First-principles data

* Ba2Ca2Cu4BiSb3 (space group Cm): PET-MAD-S 1.6 (machine-learned potential) (remark: without LO-TO splitting) highest optical phonon frequency at Γ 186 cm^-1
* CaIr2Pb7 (space group I4/mmm): hybrid DFT (HSE06) (remark: without LO-TO splitting) highest optical phonon frequency at Γ 154 cm^-1
* L10 PdHg, +1.5% shear strain between [100] and [001]: DFT (PBEsol) (remark: without LO-TO splitting) highest optical phonon frequency at Γ 168 cm^-1
* Hf5Co (space group Cmmm): PET-OMat-S (machine-learned potential) (remark: without LO-TO splitting) highest optical phonon frequency at Γ 184 cm^-1
* Ni3AgSn2Sb (space group Cm): SevenNet-l3i5 (machine-learned potential) (remark: without LO-TO splitting) highest optical phonon frequency at Γ 232 cm^-1
* Mo2Nb2CN (space group P3m1): MACE-MPA-0 (machine-learned potential) (remark: without LO-TO splitting) highest optical phonon frequency at Γ 604 cm^-1
* LaHfPO6 (space group P312): MACE-MPA-0 (machine-learned potential) (remark: without LO-TO splitting) highest optical phonon frequency at Γ 690 cm^-1
* UIrSb (space group F-43m): DFT (r2SCAN) (remark: doubtful; without LO-TO splitting) highest optical phonon frequency at Γ 151 cm^-1